- Ti7VN8 [No. 225]: PBEsol shear modulus G 200 GPa, Young's modulus (Y) 493 GPa